Simulation summary

Crystal; Symmetry; System; Theory; Result
La2Cu2O5; #55; Co_Cu center, 1 in every 8 substituted; PBEsol; "DOS within ~0.4 eV of E_F 0.309 states/eV per atom; spin polarization around the Fermi energy -22.78 %; total magnetization of the cell 0.865 μ_B; largest atomic spin magnetic moment 0.742 μ_B"
NaCl-type uranium arsenide; -; -; r²SCAN+SOC; DOS within ~0.4 eV of E_F 1.507 states/eV per atom
Sc2Rh4ZnSn; #166; Li_Zn center, 1 in every 4 substituted; r²SCAN+rVV10; DOS within ~0.4 eV of E_F 0.211 states/eV per atom
HfTa2Nb5N8; #1; -; HSEsol; DOS within ~0.4 eV of E_F 0.211 states/eV per atom
Sr2PtZn7; #21; Au_Zn center (site 4 of 5), 1 in every 21 substituted; r²SCAN+rVV10; DOS within ~0.4 eV of E_F 0.437 states/eV per atom
ordered Sn0.375Si0.125Ge0.5; #38; Ge_Sn[0] center (next to 2 Ge and 2 Sn), supercell size: 32 atoms; LDA; DOS within ~0.4 eV of E_F 0.094 states/eV per atom
WMo2O6; #136; -; PBEsol; "DOS within ~0.4 eV of E_F 0.354 states/eV per atom; Voigt–Reuss–Hill shear modulus 147.2 GPa; Hill-averaged Young's modulus 378.1 GPa; elastic stiffness c11 434.1 GPa; elastic stiffness c12 325.8 GPa; elastic stiffness c13 167.5 GPa"
PdAuAl2; #31; -; BEEF-vdW; DOS within ~0.4 eV of E_F 0.261 states/eV per atom